| formula | symmetry | system | lab value | method | remark | calculated E<sub>g</sub> [eV] |
|---|---|---|---|---|---|---|
| Ni<sub>2</sub>AuCu<sub>8</sub> | - | (001) thin film, about 11 Å thick (on the ordered crystal's own axes), with Ag for the outermost Cu | - | HSE03 | - | 0.00 |
| Tl<sub>3</sub>In<sub>2</sub>I<sub>5</sub> (100) | C2/m, no. 12 | 14.0 Å film | - | HISS | doubtful: the cells may differ in a second way, such as a distortion that only some of them made, so their differences needn't come from the stated change | 2.81 |
| LiSnS<sub>2</sub> (10-10) | R-3m, no. 166 | 8.7 Å film | - | PBEsol | - | 0.36 |
| CoNi3 | Imm2 | (100) surface, 7.3 Å film | - | LDA | - | 0.00 |
| Ca<sub>2</sub>PbBr<sub>6</sub> (10-10) | P-31m, no. 162 | 6.3 Å film | - | HSE06 | - | 4.49 |
| Ni<sub>2</sub>Si (111) | Fm-3m, no. 225 | 6.1 Å film | bulk Ni2Si (Pnma): band gap 0 eV (metallic, no gap) | HSE06 | - | 0.00 |
| Ge3Sn5 | I-42m | - | - | PBEsol | - | 0.00 |
| LaZn<sub>2</sub>In | - | (001) thin film, about 8 Å thick (on the ordered crystal's own axes), with Al for the outermost In | - | HSE06 | - | 0.00 |
| Mg<sub>2</sub>Y<sub>3</sub>Sc | - | (101) thin film, about 14 Å thick ({301} on the underlying tetragonal axes) | - | HSE06 | - | 0.00 |
| Nb2CuCS2 | P3m1 | (11-20) surface, 5.0 Å film | - | HSE06 | - | 0.00 |
| Nb<sub>4</sub>Mo (101) | I4/m, no. 87 | 8.8 Å film | - | HISS | - | 0.00 |
| TiNbGe | P-62m | - | - | HSE06 | - | 0.00 |
| Zn<sub>3</sub>SeTe<sub>2</sub> (10-10) | P6<sub>3</sub>mc, no. 186 | 3.6 Å film | - | HSE06 | - | 2.83 |
| Ti2Ru3Sb2 | R3m | - | - | HSEsol | - | 1.08 |
| BaPd<sub>2</sub>Sb<sub>2</sub> | P4/nmm, no. 129 | - | - | HSE06 | - | 0.00 |
| ordered Rb<sub>2</sub>S<sub>0.5</sub>Te<sub>0.5</sub> | R-3m, no. 166 | - | - | HLE17 | - | 2.85 |
| La<sub>3</sub>Pt<sub>2</sub>CuIn<sub>3</sub> | P-62m, no. 189 | - | - | r²SCAN | - | 0.00 |
| HgSb2 | I41/amd | (110) surface, 6.2 Å film | - | LDA | - | 0.00 |
| WNi<sub>2</sub> (10-10) | P6/mmm, no. 191 | 10.5 Å film | - | AM05 | - | 0.00 |
| Mg3Y4Co2 | P2/m | - | - | r²SCAN | - | 0.00 |
| BaScSi | P4/nmm, no. 129 | - | - | WC | - | 0.00 |
| Ba4SrAu5 | P4/mmm | (110) surface, 5.5 Å film | - | PBEsol | - | 0.00 |
| Ca2ScO3 | Immm | (001) surface, 9.9 Å film | - | MS0 | - | 0.00 |
| Sc<sub>4</sub>FeCoSi<sub>2</sub>Ge<sub>2</sub> | Cm, no. 8 | - | - | HSE06 | - | 0.00 |
| Sr<sub>4</sub>NiS<sub>6</sub> | R-3c, no. 167 | - | - | r²SCAN | - | 0.51 |
| NiCu<sub>4</sub>Al<sub>2</sub> (11-20) | R3m, no. 160 | 5.3 Å film | - | r²SCAN+rVV10 | - | 0.00 |
| Cu<sub>2</sub>MnSiS<sub>4</sub> | I-42m, no. 121 | - | - | DD-r²SCANH | - | 2.49 |
| SrMgGa<sub>4</sub> (11-20) | P-6m2, no. 187 | 11.0 Å film | - | vdW-DF3-opt2 | - | 0.00 |
| Y<sub>2</sub>Pt<sub>2</sub>In<sub>3</sub> (100) | C2/m, no. 12 | 9.5 Å film | - | HSE06 | - | 0.00 |
| Ca2VO4 | - | (010) film, about 14 Å thick (on the ordered crystal's own axes), with Sr for the outermost Ca | - | HSE06 | - | 2.54 |
| TiCoAl | Cmcm, no. 63 | - | - | HSE12 | - | 0.00 |
| Na3Sr3AsPSb | P-6 | - | - | HSE06 | - | 1.47 |